Q: What does r²SCAN with spin–orbit coupling give for monoclinic Ti2Pt2SnGe (titanium platinum tin germanide) [Pm, No. 6]?
A: The magnitude of the valence-band spin splitting is 0.00 meV and the spin-orbit-induced spin splitting in the conduction band is 0.00 meV.

Q: What does r²SCAN with spin–orbit coupling give for orthorhombic HgZnS2 (mercury zinc sulfide) [Pmn2_1, No. 31]?
A: The magnitude of the valence-band spin splitting is 0.00 meV, the k-linear spin-splitting coefficient of the valence band is 0.17 eV Å and the spin-orbit-induced spin splitting in the conduction band is 0.00 meV.

Task: estimate the r²SCAN with spin–orbit coupling result for monoclinic NaTl(SO4)2 [C2/m, No. 12].
Answer: magnitude of the valence-band spin splitting 0.00 meV, k-linear spin-splitting coefficient of the valence band 0.00 eV Å, spin-orbit-induced spin splitting in the conduction band 0.00 meV and conduction-band spin-splitting constant α 0.00 eV Å

Q: What does r²SCAN with spin–orbit coupling give for tetragonal LiAgCl2 (lithium silver chloride) [P-4m2, No. 115]?
A: The magnitude of the valence-band spin splitting is 12 meV, the k-linear spin-splitting coefficient of the valence band is 0.12 eV Å and the spin-orbit-induced spin splitting in the conduction band is 0.00 meV.